Computed values

Q: What does r²SCAN+rVV10 give for the ThSi₂ (10-11) surface (No. 191)?
A: The surface formation energy is 1.2 J/m².

Q: What does PBEsol give for Si: the Si(001) surface with 2 As and 4 H added, structure 1d2a0a?
A: The net change in energy since the start is -0.79 eV.

Q: What does r²SCAN give for SnSe, doped with 10^18.64 cm⁻³ Li, grown at 283 °C with anion share 1?
A: The log₁₀(p/cm⁻³) is 19.31, the log₁₀ solid solubility (cm⁻³) is 19.44 and the dopant supersaturation is -0.115 eV.

Task: estimate the Band-to-band tunnelling model with HSE06 gap and PBE momentum matrix elements result for 3C-BP (20 µm thick, doping 3e15 cm⁻³) (remark: an upper limit).
Answer: log10(J_tunnel) at VBR -20 A/cm²

Task: estimate the RPBE result for the UIr₃ (111) surface (No. 221).
Answer: DFT-RPBE adsorption energy E_ads of H -0.44 eV, RPBE-calculated adsorption energy E_ads for CO -1.55 eV and RPBE adsorption energy of H relative to that of CO 1.11 eV

Q: What does ΔSCF r²SCAN give for NV⁻ in diamond (ε = (−0.3, −0.3, +1)%)?
A: The zero-phonon transition energy is 1.957 eV.

Q: What does DFT-r2SCAN give for the (112) surface of ThOsSi3 (I4mm)?
A: The surface formation energy is 1.6 J/m².

Q: What does r²SCAN+rVV10 give for the (112) surface of ThPt2 (I4/mmm)?
A: The vacuum work function is 3.9 eV.